First-principles data

CH4* → CH3* + H* step on the Si-terminated IrSi(011) slab (axes b < a < c) by RPBE//rev-vdW-DF2 (remark: not checked against measurements) => ΔE_r (each adsorbed species calculated separately) -0.25 eV
the reaction SiI* → I* + Si* on Si-terminated C54-TiSi2(111) by rev-vdW-DF2 (remark: not checked against measurements; the surface itself rearranges) => ΔE_r (each adsorbed species calculated separately) -0.17 eV